Computed values

We ran LDA on TiMo [No. 65] (remark: doubtful: it includes the strain energy of another functional's geometry) and found that its formation enthalpy is -0.11 eV per atom.
We ran GGA-PBE on RuO2 [Pa-3] (remark: doubtful: it includes the strain energy of another functional's geometry) and found that its formation enthalpy is -0.98 eV per atom. Experiment gives RuO2 (P42/mnm) a formation enthalpy of -1.054 eV/atom.